First-principles data

Compound & Symmetry & Case & Functional & Remark & Result \\
\hline
an antiparallel bilayer of CdI2-type CaCl2 on InSe in AbbA AcB stacking & - & sites lettered from the bottom, anions in capitals, strained to a common lattice & optB86b-vdW & not checked against measurements; sensitive to the choice of valence shells & stacking energy relative to AbbA BaC 74.83 meV per unit cell; perpendicular distance between facing atomic planes of neighbouring layers 3.748 Å \\
C & Fd-3m & interstitial N, charge -1, no free-carrier scattering, 1e20 defects/cm³ & PBEsol (partly with r2SCAN force constants) + T-matrix and Boltzmann transport & the same calculation in r2SCAN missed its lab check on dopants that give free carriers; from a small supercell, whose images affect the defect strongly & lattice thermal conductivity at 300 K with defect scattering from force-constant changes only (defect mass neglected) 1050 W m-1 K-1 \\
threefold-coordinated As atom (two Ga neighbors, one Al neighbor, one dangling bond) near the Al2O3/As-terminated GaAs(001) interface & - & depth 1.0 Å in GaAs from interface 2, between its lower As-terminated (001) face and Al2O3 & DFT-HSE06 & one site in one model & total spin moment in charge state +1 0.00 μ_B; nearest-neighbour distance of the As atom (As–As), q = +1 2.483 Å; Q(As) from IAO analysis, charge state +1 -0.08 e \\
(111) surface of germanium with every outermost atom terminated by a single chlorine atom & - & etch step (*Ge)3GeCl + H2O(g) → (*Ge)2GeCl(OH) + *GeH (H2O breaking the Ge-Ge back bond), 1.25 nm² surface cell & r2SCAN+rVV10 & - & interatomic distance between the newly bonded Ge and O atoms in the product 1.79 Å; interatomic distance between the newly bonded Ge and H atoms in the product 1.55 Å \\
a-InGaZnO4 (low density, 5.53 g/cc) & - & In atom (with a share of the trapped electrons; neighbours O at 2.15, 2.22, 2.32 and 2.33 Å; nearest metal In at 2.92 Å; 2.92 Å from the defect) at interstitial H (charge -1; as a hydroxyl; nearest metals In at 2.5 Å, In at 2.7 Å, Zn at 2.7 Å, In at 2.7 Å and In at 2.9 Å) & HSE06 ΔSCF on r2SCAN geometries & not checked against measurements; a learned potential made the glass; metals trap two of the electrons, and in HSE06 such forms are almost never as stable as charge +1; includes a lasting rearrangement of the glass; without the cell's charged background, about 0.2 eV higher per unit of positive charge & In 3d core-level binding energy shift relative to the In average in the defect-free film -0.24 eV \\
MgAl2O4 spinel & Fd-3m & F on O's site & r2SCAN with HSE06 band edges & a charge may not be stable; the host's gap may be too narrow; the carriers probably lie mostly on the host's atoms; this method missed its lab check & (+/−) defect level above the top of the valence band 6.96 eV; (+/−) defect level below the bottom of the conduction band 0.22 eV \\
wurtzite GaN with Sc on 25% of the cation sites & - & (0001) film at -2% biaxial strain, one quasi-random Ga36Sc12N48 cell & r2SCAN+rVV10 & - & unit-cell volume per cation site 23.45 Å3; axial ratio c/a 1.650; mean internal coordinate u 0.3758; half the trace of the in-plane stress tensor (tensile positive) -7.2 GPa \\
a shorted capacitor of polar (Pca21) HfO2 (001) between Hf(0001) electrodes & - & 8 cation planes thick, hcp Hf strained to fit the film, abrupt single-domain model, polarization counted from cubic fluorite, planes counted from the interface that the polarization points away from & r2SCAN+rVV10 & not checked against measurements; the electrode is strained by up to 5.6% & cation ⟨q_Bader⟩ in cation layer 1 2.27 e; cation ⟨q_Bader⟩ in cation layer 2 2.65 e; cation ⟨q_Bader⟩ in cation layer 3 2.65 e; cation ⟨q_Bader⟩ in cation layer 4 2.65 e; cation ⟨q_Bader⟩ in cation layer 5 2.65 e; cation ⟨q_Bader⟩ in cation layer 6 2.65 e \\
H-adsorbed bcc Mo(211), 1 H atom per simulation cell & - & surface area per cell: 146 Å² & LAK + Boltzmann transport & the same calculation in r2SCAN missed its lab check & degree of diffuse electron scattering, 1 - p (0 when purely specular) 0.432; surface-scattering contribution to the resistivity–thickness product per surface, thick-film limit, averaged over current directions 5.12 μΩ cm nm; one surface's contribution to (ρ − ρ0)d in a thick film with current along [1-1-1] 4.43 μΩ cm nm; one surface's contribution to (ρ − ρ0)d in a thick film with current along [01-1] 5.82 μΩ cm nm; defect cross-section for diffuse scattering 9.9 Å²; increase in ρt over the clean surface, normalized to 1 defect per nm² 1.18 μΩ cm nm \\
amorphous In-Ga-Zn oxide (In:Ga:Zn = 5:1:6) & - & O atom (neighbours Ga at 1.86 Å (which has 3 O), Zn at 1.98 Å (4 O), Zn at 2.19 Å (4 O), In at 2.19 Å (5 O); 2.81 Å from the defect) at an O vacancy (charge +1; the missing O was bonded to 1 In, 1 Ga and 2 Zn; nearest metals Ga at 1.7 Å, Zn at 1.8 Å, Zn at 2.0 Å, In at 2.6 Å and Zn at 3.3 Å) & LAK on r2SCAN geometries & a learned potential made the glass; this form is never the stable one in HSE06 & s-orbital spin population in the atom's PAW sphere 0.003 electrons; p-orbital spin population in the atom's PAW sphere 0.046 electrons \\
bixbyite yttria & - & hydrogen in an interstitial position, charge -1, C3 symmetry, local vibrational mode: the highest of 2, 2-fold degenerate & DFT-r2SCAN & - & harmonic vibrational frequency 1135 cm^-1; harmonic vibrational frequency ω calculated with the smaller number of displacements used for comparing DFT functionals 1137 cm^-1; harmonic vibrational frequency of the deuterated defect (H → D) 815 cm^-1 \\
a (001) superlattice of rock-salt SrO and BaO & - & 1 and 1 cation planes in turn, stress-free, space group P4/mmm & r2SCAN+rVV10 & not checked against measurements; its symmetry isn't settled & average Sr bond length 2.676 Å; shortest Sr–X bond (X = any bonded atom) 2.674 Å; effective coordination number of Sr 6; largest Sr displacement magnitude u_max from ideal positions 0.00 Å; average Ba bond length 2.676 Å; shortest Ba–X bond (X = any bonded atom) 2.674 Å \\
wurtzite BeO & P63mc & N on O's site, neutral, 1 unpaired electron, 1e20 defects/cm³, averaged over directions & HSE06 (partly with r2SCAN force constants) + T-matrix and Boltzmann transport & the same calculation in r2SCAN missed its lab check; leaves out scattering by the defect's spin or reorientation & kL (T = 300 K, boundary scattering length 20 nm) 48.4 W m-1 K-1; kL (T = 300 K, boundary scattering length 100 nm) 112 W m-1 K-1; kL (T = 300 K, boundary scattering length 1000 nm) 181 W m-1 K-1 \\
monolayer WSe2 with an adsorbed Zn_4 cluster & - & putative global minimum, unreacted with the surface & HSE06+D3(BJ)//r2SCAN+rVV10 & the same calculation in r2SCAN+rVV10 missed its lab check & average adatom–adatom binding energy per atom of the cluster, isolated-adatom reference (positive = attractive) 0.05 eV; Eb/n relative to isolated gas-phase atoms (positive = bound) 0.48 eV; energy to split into supported clusters of 2 and 2 atoms 0.42 eV \\
(110) surface of tungsten with a 2×1 superstructure of oxygen in threefold hollows at half-monolayer coverage & - & - & RPBE on r2SCAN+rVV10 geometries & - & WF 4.9 eV \\
Si at the Cu(111)/α-quartz SiO2(0001) coincidence interface with O-terminated SiO2 & - & 0.66 nm² of interface per solute atom, surface cell ratio 4:1, relative rotation 0°, residual SiO2 strain 2.8% / 2.8% & DFT-r2SCAN & not checked against measurements; an idealized interface, with no sites tried inside the SiO2 & lowest segregation energy, referenced to a substitutional site in bulk Cu (negative values favour segregation) -1.64 eV \\
oxygen-deficient ferroelectric o-phase HfO2 (Pca2_1), uncompensated, O-site vacancy fraction 3.12% & - & (111) film at -2% biaxial strain, Hf32O62 cell, uniform polarization reversal with oxygen crossing the cation planes, through Pbcm & DFT-r2SCAN & not checked against measurements & energy barrier for polarization reversal 146.8 meV per formula unit; energy of the switched state relative to the initial state, with the dopant sites unchanged 0.0 meV per formula unit; c-axis spontaneous polarization, half the polarization change on switching 66.2 μC/cm2 \\
Zr3Al & Pm-3m & - & PBEsol + Boltzmann transport with electron-phonon scattering & the same calculation in r2SCAN missed its lab check on Hall coefficients for a constant mean free path; may not be converged; the functionals disagree on the Hall coefficient's sign & initial slope dρ_H/dB of the ordinary Hall resistivity at 295 K (negative if electron-like) -0.089 ×10⁻¹⁰ m³/C; Hall mobility limited by electron-phonon scattering at T = 295 K 0.29 cm²/Vs \\
H-terminated Si(100)-(2×1) (one H per dimer atom) & - & one impact of a neutral 25 eV Ar atom, incident along the normal, aimed at a point 0.1 Å from the middle of the widest gap between the top atoms, on a line that passes 1.91 Å from Si 1.2 Å below the top and 0.15 Å from Si 2.5 Å below the top, slab at 0 K, depths below the host's highest atom, negative above it & r2SCAN molecular dynamics & the slab is thin for this impact; one trajectory, not a mean & instantaneous depth of the bombarding particle 1.2 fs into the trajectory -2.77 Å; instantaneous depth of the bombarding particle 7.1 fs into the trajectory -2.12 Å; instantaneous depth of the bombarding particle 13 fs into the trajectory -1.47 Å; instantaneous depth of the bombarding particle 19 fs into the trajectory -0.82 Å; instantaneous depth of the bombarding particle 25.1 fs into the trajectory -0.17 Å; instantaneous depth of the bombarding particle 31.6 fs into the trajectory 0.47 Å \\
CH3C(C)O* on the Si-terminated RhSi(011) surface (MnP structure type, axes b < a < c) & - & - & rev-vdW-DF2 & - & q_ads (Bader) -1.64 e; change in work function due to adsorption of one adsorbate per 1.58 nm² -0.26 eV; highest-frequency harmonic mode of the adsorbate 3057 cm^-1 \\
Cu(111) (clean surface) & - & RuO4 adsorbed on a full inhibitor layer of hexanethiol (bound by HexSH → C6H13S* + ½ H2; 6.1 per nm²), 1.48 nm² supercell & optB88-vdW//r2SCAN+rVV10 & not checked against measurements; the adsorbed precursor has a lower state, perhaps behind a barrier & E_ads of the molecule (negative = bound) -0.78 eV \\
reaction Cu(hfac)2* → Cu(CF3C(O)CC(CF3)O)(hfac)* + H* on Al-terminated θ-CuAl2(001) precovered with 21.9 Cu per nm² & - & 1.83 nm² cell, hfac: hexafluoroacetylacetonate & harmonic transition-state theory on optB88-vdW//rev-vdW-DF2 & the same calculation in rev-vdW-DF2 missed its lab check on clean surfaces' barriers; the surface itself rearranges; the layer rearranges into a lower form than its reference; it may split as it lands; counts from the reactant's rearranged layer; the layer is metastable; may be too fast, as any rise to the separated fragments isn't counted & log₁₀ of the forward rate constant kf (s⁻¹) at 200 °C -1.8; log₁₀ of the forward rate constant kf (s⁻¹) at 300 °C 0.6; log₁₀ of the forward rate constant kf (s⁻¹) at 400 °C 2.4 \\
amorphous In-Zn oxide (In:Zn = 1:2) & - & Zn atom (neighbours O at 1.93, 1.96 and 2.00 Å; nearest metal Zn at 2.86 Å; 1.95 Å from the defect) at an O vacancy holding one H (charge 0; as H on metal; the missing O was bonded to 1 In and 3 Zn; nearest metals In at 1.9 Å, Zn at 1.9 Å, In at 2.4 Å, In at 2.6 Å and Zn at 3.2 Å) & LAK on r2SCAN geometries & a learned potential made the glass; it may ionize in a larger cell; this form is never the stable one in HSE06 & s-orbital spin population in the atom's PAW sphere 0.049 electrons; p-orbital spin population in the atom's PAW sphere 0.046 electrons; d-orbital spin population in the atom's PAW sphere 0.000 electrons \\
gas-phase dissociation Bi(vinyl)2 → Bi(vinyl) + C2H3 & - & - & CCSD(T)//ωB97X-D3(BJ) & not checked against measurements & bond cleavage energy at 0 K 2.11 eV \\